Simulation summary

With PET-MAD-S 1.6 (machine-learned potential), we obtain for orthorhombic ordered In0.5Ga0.5Sb0.75As0.25 (Pmm2, No. 25) an E_f of -0.2 eV per atom.